According to r²SCAN, ScPd2Ge3 (I4/mmm) has a mean net atomic charge of Sc from Bader analysis of 1.63 e, a mean net atomic charge of Pd from Bader analysis of -0.78 e and a mean net atomic charge of Ge from Bader analysis of -0.02 e.